r²SCAN+rVV10 predicts that the Fm-3m NiSi2(110)/C2/m NbAs2(001) interface has a shortest nearest-neighbor distance across the interface of 2.45 Å and a work function of NiSi2 minus that of NbAs2 of 0.818 eV. r²SCAN+rVV10 gives Cmcm ScGe2(010) on P63mc MgTe(11-20) a shortest nearest-neighbor distance across the interface of 2.62 Å and an interface dipole barrier of 0.635 eV. r²SCAN+rVV10 gives the Fm-3m Cu(100)/Cmce Ba5Sb4(100) interface a shortest nearest-neighbor distance across the interface of 2.48 Å and an interface dipole barrier of 0.590 eV. r²SCAN+rVV10 predicts that F-43m ZnTe(110) on Fdd2 Sr3P4(100) has a shortest nearest-neighbor distance across the interface of 2.30 Å. r²SCAN+rVV10 predicts that the R-3m Pt2Te3(0001)/R-3m Bi2Se3(0001) interface has a shortest nearest-neighbor distance across the interface of 3.60 Å and an interface dipole barrier of -0.191 eV. r²SCAN+rVV10 gives P6/mmm NbB2(10-11) on Fm-3m MgO(100) a shortest nearest-neighbor distance across the interface of 2.47 Å and an interface dipole barrier of 1.57 eV. r²SCAN+rVV10 gives the P-3m1 Ta2C(0001)/P42/nmc HgI2(001) interface a shortest nearest-neighbor distance across the interface of 2.77 Å and an interface dipole barrier of 0.481 eV. r²SCAN+rVV10 gives the Im-3m Cs(110)/F-43m GaN(110) interface a shortest nearest-neighbor distance across the interface of 3.12 Å and an interface dipole barrier of -1.64 eV. r²SCAN+rVV10 predicts that the Im-3m Na(100)/Ima2 Ba2In2O5(100) interface has a shortest nearest-neighbor distance across the interface of 2.18 Å. r²SCAN+rVV10 gives the Pm-3m MgAu(111)/Pmn21 AgCu2PS4(010) interface a shortest nearest-neighbor distance across the interface of 2.40 Å and an interface dipole barrier of -1.27 eV. r²SCAN+rVV10 predicts that the Fm-3m Ag(100)/I41/a BaMoO4(101) interface, fit 3 has a shortest nearest-neighbor distance across the interface of 2.51 Å and an interface dipole barrier of 1.57 eV. r²SCAN+rVV10 predicts that the P-31m BaSb2O6(11-20)/F-43m InP(100) interface has a shortest nearest-neighbor distance across the interface of 1.53 Å and an interface dipole barrier of 0.100 eV. r²SCAN+rVV10 gives the Pm-3m LaB6(111)/I-42d SiO2(101) interface a shortest nearest-neighbor distance across the interface of 1.50 Å and an interface dipole barrier of -1.61 eV. r²SCAN+rVV10 gives the I4/mmm NbPd3(001)/I4/mcm SrS2(001) interface a shortest nearest-neighbor distance across the interface of 2.34 Å and an interface dipole barrier of -0.292 eV. r²SCAN+rVV10 gives the P6/mmm NbB2(0001)/Cmcm CaSO4(001) interface a shortest nearest-neighbor distance across the interface of 2.18 Å and an interface dipole barrier of 1.21 eV. r²SCAN+rVV10 gives the Fm-3m Au(100)/Fm-3m SrTe(100) interface, fit 2 a shortest nearest-neighbor distance across the interface of 2.93 Å and an interface dipole barrier of 1.94 eV. r²SCAN+rVV10 predicts that the P63/mmc Pt2Si3(0001)/P-3m1 CaMg2As2(0001) interface has a shortest nearest-neighbor distance across the interface of 2.44 Å. r²SCAN+rVV10 gives the Fd-3m LuIr2(111)/P42/mnm MgF2(101) interface a shortest nearest-neighbor distance across the interface of 2.10 Å and an interface dipole barrier of -0.132 eV. r²SCAN+rVV10 predicts that the Pm-3m CuAu3(100)/P42/nmc HgI2(001) interface has a shortest nearest-neighbor distance across the interface of 2.58 Å and an interface dipole barrier of 0.413 eV. r²SCAN+rVV10 gives the Fm-3m Cu(110)/Pnma SrTa2O6(001) interface a shortest nearest-neighbor distance across the interface of 1.94 Å and an interface dipole barrier of 1.10 eV. r²SCAN+rVV10 gives the Pm-3m LaB6(111)/Cmc21 Al4CO4(110) interface a shortest nearest-neighbor distance across the interface of 1.52 Å and an interface dipole barrier of -0.963 eV. r²SCAN+rVV10 gives the I4/mmm ZrAl3(001)/F-43m CdS(110) interface a shortest nearest-neighbor distance across the interface of 2.55 Å and an interface dipole barrier of -0.300 eV. r²SCAN+rVV10 predicts that the I41md TaAs(001)/P21/c ZnAs2(100) interface has a shortest nearest-neighbor distance across the interface of 2.54 Å and an interface dipole barrier of -0.168 eV. r²SCAN+rVV10 gives the P63/mmc Zn(0001)/Pbcn MgTe2O5(010) interface a shortest nearest-neighbor distance across the interface of 2.21 Å and an interface dipole barrier of 0.480 eV. r²SCAN+rVV10 gives the P-6m2 NbN(10-10)/F-43m AlP(110) interface a shortest nearest-neighbor distance across the interface of 1.79 Å and an interface dipole barrier of 1.13 eV. r²SCAN+rVV10 gives the P6/mmm HfB2(11-20)/Pm-3m KMgF3(100) interface a shortest nearest-neighbor distance across the interface of 2.13 Å and an interface dipole barrier of 1.01 eV. r²SCAN+rVV10 predicts that P4/mmm FePt(100) on Cm InGa3N4(010) [wurtzite (11-20)] has a shortest nearest-neighbor distance across the interface of 2.05 Å and an interface dipole barrier of 0.243 eV. r²SCAN+rVV10 gives the I-42m Cu2HgSiTe4(110)/Pn-3m Cu2O(110) interface a shortest nearest-neighbor distance across the interface of 2.01 Å. r²SCAN+rVV10 gives the P-3m1 Ti2O(01-11)/F-43m CuCl(110) interface a shortest nearest-neighbor distance across the interface of 2.48 Å and an interface dipole barrier of -1.39 eV. r²SCAN+rVV10 predicts that the Fm-3m Ni(111)/P63/mmc Cr2AlC(0001) interface has a shortest nearest-neighbor distance across the interface of 2.30 Å. r²SCAN+rVV10 predicts that the P4/mbm YB4(001)/P-1 Ca2V2O7(101) interface has a shortest nearest-neighbor distance across the interface of 1.40 Å and an interface dipole barrier of -0.373 eV. r²SCAN+rVV10 gives the Pa-3 PdAs2(100)/I-42m Ag2ZnSnS4(001) interface a shortest nearest-neighbor distance across the interface of 2.52 Å and an interface dipole barrier of -0.105 eV.